[LAK on r2SCAN geometries] amorphous GaZnO_x (Ga/Zn = 1/5), Zn atom (bonded to 5 O; 3.23 Å from the defect) at interstitial H (charge -1; as a hydroxyl; nearest metals Zn at 2.3 Å, Zn at 2.4 Å, Zn at 2.6 Å, Ga at 2.6 Å and Zn at 2.6 Å) (remark: such values missed their lab check; a learned potential made the glass; metals trap two of the electrons, and in HSE06 such forms are almost never as stable as charge +1; includes a lasting rearrangement of the glass): quadrupole coupling C_Q of ⁶⁷Zn = -10.2 MHz
[r²SCAN] amorphous GaZnO_x (Ga/Zn = 1/1), Zn atom (bonded to 4 O at 1.92 to 2.05 Å), no defects, quench #6 (remark: such values missed their lab check; a learned potential made the glass): quadrupole coupling C_Q of ⁶⁷Zn = 13.8 MHz, field-gradient asymmetry η = 0.35